Calculated properties

## SnSi4C3Ge2 in No. 44, -0.5% (100) biaxial strain
r2SCAN+rVV10 results
density of states within about 0.2 eV of the Fermi level: 0.144 states/eV per atom
energy relative to the unstrained cell: 0.371 meV/atom
mean in-plane stress, positive in tension: -0.679 GPa

## Tl4CdHgSi2Se8 in No. 111
PBEsol results
remark: doubtful
extinction coefficient at 589 nm: 0.938